With r²SCAN+rVV10 with HSE06 band edges, we obtain for an InGaAs2 (100) [zincblende (110)]/AlWO4 (20-1) heterostructure a ΔEv (InGaAs2 relative to AlWO4) of 1.99 eV and a ΔEc (InGaAs2 relative to AlWO4) of 0.221 eV.
With r²SCAN+rVV10, we obtain for the Ni3N (0001)/Bi2Te3 (0001) interface a shortest distance across the interface of 2.54 Å and an interfacial dipole energy of 1.10 eV.
Calculations on the Mg (0001)/NbGa3 (001) interface with r²SCAN+rVV10 yield a work of separation of 2.02 J/m², a shortest distance across the interface of 2.73 Å and a contact potential difference V_CPD of -0.577 eV.
With r²SCAN+rVV10, we obtain for the Ag (111)/SrWO4 (112) interface a shortest distance across the interface of 2.31 Å and an interfacial dipole energy of 0.464 eV.
With HSE06 + spin-orbit coupling, we obtain for Ge/In0.1875Ga0.8125As0.0625P0.9375 on Ge(110) a ΔEv (Ge relative to In0.1875Ga0.8125As0.0625P0.9375) of 0.906 eV, a calculated Eg(Ge) of 0.716 eV and a calculated Eg(In0.1875Ga0.8125As0.0625P0.9375) of 1.85 eV.
With r²SCAN+rVV10, we obtain for Pb (111) on GeO2 (0001) (quartz type) (remark: this method failed a lab check: a work of adhesion's change between two substrates) a work of separation of 0.300 J/m², a work of adhesion (capped at twice the metal surface energy) of 0.295 J/m² and a wetting angle of 111 degrees.
With r²SCAN+rVV10, we obtain for Fm-3m Al(111) on Fm-3m Rb2O(111) (remark: this method failed a lab check: work of separation) a work of separation of 0.401 J/m².
Calculations on a Te2O5 (100)/GaAs (111)B heterostructure with r²SCAN+rVV10 with HSE06 band edges yield a ΔEv (Te2O5 relative to GaAs) of -2.51 eV and a ΔEc (Te2O5 relative to GaAs) of -0.481 eV.